Formula  Space group  Method  Result
Mg2O3Pd  Immm, no. 71  PBEsol+DMFT  largest persistent d-electron local moment in the paramagnet 1.621 μB; max. d-shell μ_inst 1.712 μB
In2OY6  Fm-3m, no. 225  TM  electronic DOS in a window of about ±0.2 eV centered on the Fermi energy 0.919 states/eV per atom